bare Ge(100), with buckled dimers (p(2×2)), Zr atom (bonded to 4 Cl, and to Ge of the surface) of intact adsorbed ZrCl4, coverage 0.78 per nm² by r2SCAN ΔSCF on r2SCAN+rVV10 geometries (remark: its lab check passed, but had no case like this; its calibration, in a metal, may not carry over; less sure, as electrons probably drifted into a level that the hole pulls down; less sure for a transition metal in a compound) -> Zr 3d5/2 BE (vs. E_vac of the adsorbate-free surface, one-point calibration to experiment) 186.22 eV
bare monoclinic ZrO2(-111), surface Zr atom (bonded to 6 O, and to Cl of the adsorbate; 1.4 Å below the adsorbate-free surface's top heavy atom; one of 3 alike) beside intact adsorbed Si2Cl6, coverage 0.75 per nm² by r2SCAN ΔSCF on r2SCAN+rVV10 geometries (remark: its lab check passed, but had no case like this; its calibration, in a metal, may not carry over; at best metastable, as a reacted form is lower; less sure for a transition metal in a compound) -> Zr 3d5/2 BE (vs. E_vac of the adsorbate-free surface, one-point calibration to experiment) 186.80 eV
4H-SiC(0001), with one OH on each top Si atom, Zr atom (bonded to 4 N, and to O of the surface) of intact adsorbed Zr(NMe2)4, coverage 1.02 per nm² by HSE06 ΔSCF on r2SCAN+rVV10 geometries (remark: its lab check passed, but had no case like this; an idealized termination; its calibration, in a metal, may not carry over; at best metastable, as a reacted form is lower; less sure for a transition metal in a compound) -> Zr 3d5/2 BE (vs. E_vac of the adsorbate-free surface, one-point calibration to experiment) 185.35 eV